Computed values

Formula & Case & Functional & Remark & Intrinsic-atomic-orbital (IAO) charge of Ga (ground state) [e] \\
\hline
a-HfO2/a-In3GaZn2O8 stack & Ga atom (bonded to 4 O at 1.80 to 1.93 Å; 3.7 Å from the defect's centre; 0.9 Å into the amorphous HfO2 from the interface) at N on O's site with added H (charge +6; 1.2 Å into the amorphous In3GaZn2O8 from the interface) in a stack & HSE06 hybrid DFT & one small model of the interface; includes a wider rearrangement of the stack; atoms move off their sites & 1.00 \\
a-SiO2/a-InGaZnO4 stack & Ga atom (bonded to 4 O at 1.81 to 1.97 Å; 2.7 Å from the defect's centre; 3.0 Å into the amorphous InGaZnO4 from the interface) at an O vacancy with added Cl (charge +1; 2.5 Å into the amorphous InGaZnO4 from the interface) in a stack & HSE06 hybrid DFT & one small model of the interface; includes a wider rearrangement of the stack & 1.03 \\
HfO2/GaN(0001) & Ga atom (bonded to 4 N at 1.90 to 1.98 Å; 1.9 Å from the defect's centre; 1.6 Å into the GaN from the interface at the N face (000-1) of GaN) at an N dangling bond (backed by three Ga) (charge -1; 0.9 Å into the GaN from the interface at the N face (000-1) of GaN) in a stack & HSE06 hybrid DFT & one small model of the interface & 0.77 \\